Computed values

Calculations on Ca_C in beta-silicon carbide (+3 charge state, 1 unpaired spin, Ca displaced from the lattice site, 1×10²⁰ defects per cm³, at 300 K, within the relaxation time approximation, without phonon-carrier scattering) with HSE06 (partly with r²SCAN force constants) + T-matrix and Boltzmann transport (remark: the same calculation in r2SCAN missed its lab check on dopants that give free carriers; the defect's scattering is probably a little low; leaves out scattering by the defect's spin or reorientation; may not be converged in the phonon mesh; from a small supercell, whose images affect the defect strongly) yield a phonon frequency (below which 50% of the heat is carried) of 1.9 THz and a phonon mean free path (below which 50% of the heat is carried) of 1200 nm.
With HSE06 (partly with r²SCAN force constants) + T-matrix and Boltzmann transport, we obtain for Au_Al in alpha-aluminum oxide (BTE-RTA, T = 300 K, off-centre Au with q = -2, n_def = 1 × 10^20 cm^-3, phonon–electron scattering omitted) (remark: the same calculation in r2SCAN missed its lab check on dopants that give free carriers; the defect's scattering is probably a little low) a phonon frequency (below which 50% of the heat is carried) of 5.3 THz and a phonon mean free path (below which 50% of the heat is carried) of 30 nm.